Simulation summary

## ZrCuGaAl [Pmmm]
HSE12s results
density of electronic states g(E) within roughly 0.2 eV on either side of the Fermi level: 0.267 states/eV per atom
average vF: 7.434 10⁵ m/s

## BaHN [I4mm]
AM05 results
remark: doubtful
electron effective mass: 0.43 m₀

## ZrTiSn2S2Se6 [Cm]
optB88-vdW results
volume: 25.1 Å³ per atom

## CsHO [Cmc21], +3% biaxial strain in the (001) plane, other dimensions held
DFT-HSE06 results
remark: doubtful: the cell isn't fully relaxed; without LO-TO splitting
highest Γ-point phonon frequency: 3781 cm-1

## CaAg2Ga3 [P6/mmm], on the lattice of CaCu2Ga3
DFT-r2SCAN results
theoretical band gap: 0.00 eV

## WAlO4 [Cmmm], +3.6% biaxial strain in the (010) plane, other dimensions held
DFT (LDA) results
density of electronic states g(E) within roughly 0.2 eV on either side of the Fermi level: 0.247 states/eV per atom

## Ba2Nb2Se2OF2 [I4/mmm]
DFT-HSE06 results
remark: doubtful
density of electronic states g(E) within roughly 0.2 eV on either side of the Fermi level: 0.250 states/eV per atom

## In4Sb3Se [I-42m]
DFT-PBEsol results
density of electronic states g(E) within roughly 0.4 eV on either side of the Fermi level: 0.297 states/eV per atom
Voigt–Reuss–Hill shear modulus: 10.58 GPa
VRH-averaged elastic modulus E: 29.13 GPa
elastic constant C11: 52.41 GPa
elastic constant C12: 34.48 GPa
elastic constant C13: 33.31 GPa

## GaBP2 [P3m1], +3% biaxial strain in the (0001) plane
revTPSS results
strain-induced change in total energy: 19.84 meV atom⁻¹
average in-plane stress (tensile positive): 6.568 GPa

## K3Sc3SeS2Te3 [Cm]
DFT-PBEsol results
remark: doubtful
mean electronic dielectric constant ε∞: 8.014
long-wavelength refractive index n∞ averaged over polarisation directions: 2.831

## ScTaO4 [I41md]
DFT (LDA) results
electron effective mass: 0.88 m₀

## BaCaS4 [P2/c]
DFT-HSE06 results
volume: 26.7 Å³ per atom